Simulation summary

With GFN1-xTB (tight binding), we obtain for rock-salt PbTe a highest zone-centre vibration of the computed cell of 100.5 cm⁻¹.
With Tersoff (force field), we obtain for SiGe7 (space group P-43m) a highest zone-centre vibration of the computed cell of 411.3 cm⁻¹ and an energy of mixing from Si and Ge in the Fd-3m structure of 3.595 meV/atom.
With GFN1-xTB (tight binding), we obtain for CuAu-ordered GaP<sub>0.5</sub>As<sub>0.5</sub> a highest zone-centre vibration of the computed cell of 313.4 cm⁻¹.
Calculations on GaInO<sub>3</sub> (space group R-3) with SevenNet-0+D3(BJ) (machine-learned potential) yield a highest zone-centre vibration of the computed cell of 624.8 cm⁻¹.
With RPBE, we obtain for a two-dimensional (2D) nanosheet of Se<sub>2</sub>Zr a highest zone-centre vibration of the computed cell of 244.4 cm⁻¹.
Calculations on ordered BaTe<sub>0.5</sub>Se<sub>0.5</sub> (space group P4/mmm) with r2SCAN yield a highest zone-centre vibration of the computed cell of 121.3 cm⁻¹ and an energy of mixing from BaTe and BaSe in the Fm-3m structure of 37.40 meV/atom.
With PBE, we obtain for ordered Zn<sub>0.5</sub>Cd<sub>0.5</sub>GeAs<sub>2</sub> (space group I-4) a highest zone-centre vibration of the computed cell of 249.6 cm⁻¹ and an energy of mixing from CdGeAs2 and ZnGeAs2 in the I-42d structure of 9.077 meV/atom.
With r2SCAN, we obtain for Ca6Ag6SbAsP4 (space group P-6) a highest zone-centre vibration of the computed cell of 259.8 cm⁻¹ and an energy of mixing from Ca3Ag3AsP2 and Ca3Ag3SbP2 in the P-62m structure of 4.241 meV/atom.
With PET-MAD-S 1.6+D3(BJ) (machine-learned potential), we obtain for Sc2In2AlGaN6 (space group Cm) a highest zone-centre vibration of the computed cell of 712.6 cm⁻¹.
With r2SCAN, we obtain for zinc-blende GaP (space group F-43m) a highest zone-centre vibration of the computed cell of 368.7 cm⁻¹.
With PET-OMat-S (machine-learned potential), we obtain for CoTi<sub>3</sub> (space group Pm-3m) a highest zone-centre vibration of the computed cell of 288.3 cm⁻¹.
With LDA, we obtain for AsSb<sub>3</sub> (space group R3m) a highest zone-centre vibration of the computed cell of 181.8 cm⁻¹.
Calculations on InGaScAlO6 (space group Cm) with MACE-MPA-0 (machine-learned potential) yield a highest zone-centre vibration of the computed cell of 703.8 cm⁻¹.
Calculations on Ga<sub>2</sub>LaO<sub>6</sub>Y (space group R32) with PBE yield a highest zone-centre vibration of the computed cell of 664.5 cm⁻¹.
With PBE, we obtain for AlBGaInN<sub>4</sub> (space group Pm) a highest zone-centre vibration of the computed cell of 1007 cm⁻¹.
With MACE-MPA-0 (machine-learned potential), we obtain for BaHfO<sub>6</sub>PbSr (space group F-43m) a highest zone-centre vibration of the computed cell of 748.1 cm⁻¹.
With r2SCAN+D3(BJ), we obtain for ordered Ba<sub>0.5</sub>Sr<sub>0.5</sub>Te (space group P4/mmm) a highest zone-centre vibration of the computed cell of 122.6 cm⁻¹ and an energy of mixing from BaTe and SrTe in the Fm-3m structure of 25.29 meV/atom.
With LDA, we obtain for ordered Al<sub>0.25</sub>In<sub>0.5</sub>Ga<sub>0.25</sub>As (space group P-42m) a highest zone-centre vibration of the computed cell of 343.7 cm⁻¹ and an energy of mixing from In3GaAs4 and Al3GaAs4 in the P-43m structure of 6.108 meV/atom.
With PET-MAD-S 1.6 (machine-learned potential), we obtain for GaN<sub>10</sub>Sc<sub>6</sub>Y<sub>3</sub> (space group Amm2) a highest zone-centre vibration of the computed cell of 629.1 cm⁻¹.
With PBE, we obtain for ordered In<sub>0.5</sub>Ga<sub>0.5</sub>Sb<sub>0.25</sub>P<sub>0.75</sub> (space group R3m) a highest zone-centre vibration of the computed cell of 335.7 cm⁻¹.
With PET-OMat-S+D3(BJ) (machine-learned potential), we obtain for S<sub>4</sub>Se<sub>2</sub>Zr<sub>3</sub> (space group C2/m) a highest zone-centre vibration of the computed cell of 322.9 cm⁻¹.
Calculations on rhombohedral AlLaO<sub>3</sub> with PBE yield a highest zone-centre vibration of the computed cell of 727.1 cm⁻¹.
Calculations on Pb<sub>3</sub>Se<sub>4</sub>Sn (space group Pm-3m) with LDA yield a highest zone-centre vibration of the computed cell of 101.5 cm⁻¹.
Calculations on Si with Tersoff (force field) yield a highest zone-centre vibration of the computed cell of 626.7 cm⁻¹.
Calculations on rock-salt PbSe with PBE yield a highest zone-centre vibration of the computed cell of 80.69 cm⁻¹.
With PBE, we obtain for zinc-blende Si<sub>0.5</sub>Ge<sub>0.5</sub> (space group F-43m) a highest zone-centre vibration of the computed cell of 402.2 cm⁻¹.
Calculations on Al4SbPAs2 (space group Pm) with GFN1-xTB (tight binding) yield a highest zone-centre vibration of the computed cell of 413.1 cm⁻¹.
Calculations on ScAlN2 (space group P4/mmm) with r2SCAN yield a highest zone-centre vibration of the computed cell of 652.9 cm⁻¹.
With r2SCAN, we obtain for ordered AgBr<sub>0.25</sub>Cl<sub>0.75</sub> (space group Pm-3m) a highest zone-centre vibration of the computed cell of 168.4 cm⁻¹ and an energy of mixing from AgCl and AgBr in the Fm-3m structure of 4.880 meV/atom.
With MACE-MPA-0+D3(BJ) (machine-learned potential), we obtain for ordered As<sub>2</sub>SSeBr<sub>1.5</sub>Cl<sub>0.5</sub> (space group Pm) a highest zone-centre vibration of the computed cell of 350.4 cm⁻¹.
Calculations on ordered AcOBr<sub>0.25</sub>Cl<sub>0.75</sub> (space group I4mm) with MACE-MPA-0+D3(BJ) (machine-learned potential) yield a highest zone-centre vibration of the computed cell of 495.5 cm⁻¹ and an energy of mixing from AcOCl and AcOBr in the P4/nmm structure of 5.38 meV/atom.
Calculations on AlAs<sub>2</sub>B (space group P3m1) with PBEsol yield a highest zone-centre vibration of the computed cell of 622.8 cm⁻¹.